We ran r²SCAN on a (100)-oriented orthorhombic barium disilicide surface (outermost layer Ba, subsurface Si, Ba and 3 Si) and found that its surface relaxation Δz of the outer Ba atoms (relative to the slab center, outward positive) is -0.26 Å.
We ran r²SCAN on a (0001)-oriented ScIr₃B₄ surface (P6₃/m, no. 176) (outermost layer ScIr₃B₃, subsurface B) and found that its workfunction is 4.66 eV.